DFT results

CsRbI8 in Pc, +1% biaxial strain in the (001) plane by PBE -> first-shell I bond distance (max.) 3.283 Å, strain perpendicular to the (001) plane -0.735 %
Cs2Ni2Cl3I3 in Cm, -1% uniaxial strain along [001] by PBE -> first-shell I bond distance (max.) 2.773 Å, average Poisson strain 0.287 %